Calculated properties

Compound; System; Method; Remark; Equivalent single-line IR intensity of the bleach (peak-height basis, per cell) [km/mol]
α-cristobalite SiO2(101) with 4.9 single silanols per nm²; loss peak (mostly the O-H stretch of hydrogen-bonded OH bonded to Ta) in the infrared difference spectrum (after less before, reacting groups only, field normal to the surface, 20 cm-1 line width) of the step Ta-O-H* + HfCl4 → Ta-O-HfCl3* + HCl (earlier: TaCl5 binds at O-H and loses Cl as HCl, then H2O replaces the grafted group's Cl with OH, releasing HCl (four times)), 1.6 nm² cell; r2SCAN+rVV10; "not checked against measurements; the product may have lower forms"; 190